With r2SCAN+rVV10, we obtain for AbA BcB-stacked Janus bilayer WSSe (Se-W-S/S-W-Se) (-2% in-plane biaxial strain, sites labeled bottom to top, uppercase for anions and lowercase for cations) (remark: not checked against measurements) an absolute Γ-point VBM position (referenced to the vacuum above) of -4.908 eV, a layer 1 contribution to the VBM (layers counted from the bottom) of 48 %, a layer 2 contribution to the VBM (layers counted from the bottom) of 52 %, a CB edge position (0.53 of the way from the zone centre to K) vs. top vacuum level of -3.502 eV, a layer 1 contribution to the CBM (layers counted from the bottom) of 60 % and a layer 2 contribution to the CBM (layers counted from the bottom) of 40 %.